First-principles data

Formula	System	Functional	Remark	Result
an As vacancy near the interface of Al2O3 on As-terminated GaAs(001)	0.7 Å into the GaAs from interface 1, the upper As-terminated (001) face of GaAs against Al2O3	HISS	one site in one model; includes a wider rearrangement of the stack; the defect moves or rebonds away from this site; the same calculation in HSE06 missed its lab check	(0/-1) charge transition level above the VBM of GaAs 0.53 eV
V_As defect in the interface region of HfO2 on GaAs(110)	IF 1, upper (110) GaAs face against HfO2, depth 0.9 Å in GaAs, NN: 3 Ga, 1 Hf	TASK	one site in one model; includes a wider rearrangement of the stack; the defect moves or rebonds away from this site; not converged with the cell's size; the same calculation in HSE06 missed its lab check	(-1/-3) charge transition level above the VBM of GaAs 0.94 eV